Calculated properties

Formula, Symmetry, Case, Method, Cell volume per atom [Å^3/atom]
tetragonal MgIn₂, "I4/mmm, no. 139", +1.5% uniaxial strain parallel to [110], vdW-DF-cx, 24.2